DFT results

compound  symmetry  system  functional  lowest zone-centre optic mode frequency (negative when imaginary) [cm⁻¹]
YSc3AlN5  #160  -  PET-OMat-S (machine-learned potential)  107.8
Ga3AlN4  #156  +1% biaxial strain in the (0001) plane  DFT-PBEsol  107.5